Within r2SCAN+rVV10, a polar o-phase (Pca21) HfO2 (001) layer between two grounded Si-terminated MoSi2 (001) contacts (8 cation planes thick, tetragonal MoSi2 strained to fit the film, abrupt single-domain model, polarization counted from cubic fluorite, polarized from bottom to top, with one O moved from the film's outermost layer into the electrode at the bottom interface, one per 52 Å², neutral cell, planes counted from the interface that the polarization points away from) (remark: not checked against measurements) is found to have a layer-resolved defect-induced band shift vs. EF (cation layer 1) of -0.25 eV, a layer-resolved defect-induced band shift vs. EF (cation layer 2) of -0.28 eV, a layer-resolved defect-induced band shift vs. EF (cation layer 3) of -0.21 eV, a layer-resolved defect-induced band shift vs. EF (cation layer 4) of -0.16 eV, a layer-resolved defect-induced band shift vs. EF (cation layer 5) of -0.10 eV and a layer-resolved defect-induced band shift vs. EF (cation layer 6) of -0.06 eV.
Within rev-vdW-DF2, the surface step AlH2* + CuI* → AlH2I* + Cu* on the Al/Cu-terminated (001) surface of η2-CuAl, indexed with b < c < a (remark: this method puts whole depositions too far uphill) is found to have a reaction energy relative to isolated adsorbed species, without coadsorbate interactions of 0.42 eV.
TaH2Cp2 adsorbed on N-terminated ε-TaN(10-11) was studied in optB88-vdW//rev-vdW-DF2 (remark: the same calculation in rev-vdW-DF2 missed its lab check; an adsorbate's ring lies on the surface, and has nearly left its metal), where its formation energy with Ta(s), CH4(g) and H2(g) as reference states equals 7.00 eV.
vacancy-compensated, anion-doped Pca2₁ ZrO2 with N on 3.12% of anion sites and 1.56% of O sites empty ((111) film, -2% biaxial, Zr32O61N2 cell, uniform reversal (polar and spacer layers interchange)) was studied in HSE06 on r2SCAN+rVV10 geometries, where its calculated electronic band gap (at the transition state) equals 4.18 eV.
An added F atom (bonded to 5 Ti at 2.12 to 2.54 Å; 2.4 Å into the electrode from the electrode's outer plane) at interstitial F (2.4 Å into the electrode from the electrode's outer plane) in a stack of monoclinic ZrO2(010) sandwiched between TiN(001) electrodes with an excess of 5.5 O atoms/nm² was studied in DFT (r2SCAN) (remark: one small model of the interface; includes a wider rearrangement of the stack; atoms move off their sites), where its ground-state Bader charge of F equals -0.86 e.
Within RPBE, a stepped Ag(100) surface with a single Fe adatom at a close-packed step (remark: the adatom is metastable, as it's lower once it enters or rearranges the surface) is found to have an E(step foot) − E(terrace) of -0.285 eV.
Within HISS, a pair made of substitutional C and interstitial Cl (C(Si)–Cl(i)) in diamond cubic Si in Fd-3m, cubic (total magnetization (μB): 1 for q = 0, 0 for q = -1, metastable minimum for q = 0) (remark: it has rearranged away from the named sites) is found to have a generalized coordinate change ΔQ, charge states 0/-1 of 2.91 amu^½ Å and a largest atom displacement on changing charge state, 0/-1 of 0.43 angstrom.
A surface Pt atom (bonded to 9 Pt, and to N of the adsorbate; 0.1 Å above the adsorbate-free surface's top heavy atom; one of 2 alike) beside the adsorbed product of the step Hf(NMe2)4 → Hf(NMe2)3* + NMe2* on clean Pt(111) (adsorbate coverage of 0.94 per nm²) was studied in r2SCAN on r2SCAN+rVV10 geometries (remark: the program warned about the relaxation's electronic state; the product may have lower forms), where its ground-state Bader charge of Pt equals 0.12 e, its final-state Bader charge of Pt, including the core-hole charge equals 0.14 e and its initial-state ΔBE(Pt 4f7/2) range across like atoms (max − min) equals 0.10 eV.
Within HSE06 ΔSCF on r2SCAN geometries, a hydroxyl's O at interstitial H (charge +1) in a-InGaO (In:Ga = 1:5) (remark: a learned potential made the glass; some sites include a lasting rearrangement of the glass) is found to have a dispersion (1 s.d.) of oxygen 1s core-level shifts among 32 sites of 0.41 eV.
Mg-site K (K(Mg)) in ordered Mg0.25Zn0.75Se in P-43m, cubic (ordered structure, atoms exchanged with the bulk elements) was studied in rev-vdW-DF2 with HSE06 band edges (remark: not converged with the cell's size; not checked against measurements), where its defect formation energy at mid-gap equals 2.51 eV and its preferred defect charge q with the electron chemical potential at mid-gap equals -1 e.
amorphous 2:1:1 indium-gallium-zinc oxide (no defects introduced) was studied in HSE06 on r2SCAN geometries (remark: such values missed their lab check, which had only other elements; a learned potential made the glass), where its mean absolute C_Q(¹¹⁵In), avg. of 8 quenched samples equals 208 MHz, its smallest site-averaged ¹¹⁵In C_Q magnitude among 8 quenched models equals 193 MHz, its ¹¹⁵In ⟨abs(C_Q)⟩ (max over 8 quenched cells) equals 220 MHz and its 1σ sample-to-sample spread in the mean absolute ¹¹⁵In quadrupolar coupling constant C_Q across 8 quenched samples equals 10 MHz.
the first intermediate in the aqueous cleavage of the B-O bond of B(OH)2-OSi(OH)3 (a cluster model of borosilicate glass) by HF (6 further explicit waters, etchant at 1 mol/L, associative path; at this point: adduct) was studied in B3LYP-D4/C-PCM, where its B–O(leaving group) distance equals 1.441 angstrom, its d(B–F) of the new bond equals 1.469 angstrom and its angle subtended at the central atom by the added group and the leaving group equals 109 deg.
*HfH(NH2)Cl → *Hf(NH2)Cl + *H on the Hf/N-terminated HfN(100) facet was studied in rev-vdW-DF2 (remark: this method puts whole depositions too far uphill), where its reaction energy relative to isolated adsorbed species, without coadsorbate interactions equals 0.36 eV.
Within B3LYP-D4/C-PCM, the fourth intermediate in the aqueous cleavage of the Ge-N bond of GeF3-NHGe(OH)3 (a cluster model of the oxidised surface of a nitride of Ge) by H2O2 (keeping its O-O bond) (3 further explicit waters, etchant at 1 mol/L, associative path; at this point: adduct) is found to have a Ge–N(leaving group) distance of 2.048 angstrom.
Within ωB97M-V/SMD//B3LYP-D4, aqueous-phase scission of the gallium–arsenic bond in Ga(OH)2(H2O)-AsH2 (a molecular model for GaAs) by H2SO4 (pathway with the new ligand coordinating to the metal first, 3 additional explicit waters, preformed etchant complex at 1 mol/L) (remark: this method missed its lab check; includes the metal's uptake of water; the metal may hold too few waters) is found to have an electronic energy of the product complex relative to the isolated reactants of -121.3 kJ/mol.
Within DFT (r2SCAN), interstitial Ca (Ca(i)) in zinc blende GaP (in the lowest-lying minimum on its diffusion path) (remark: not checked against measurements) is found to have a relaxation volume for q = +2, EF at the VBM of 27.5 Å3 and a relaxation volume ΔV_rel of the +2 charge state, Fermi energy at the conduction band edge of 21.4 Å3.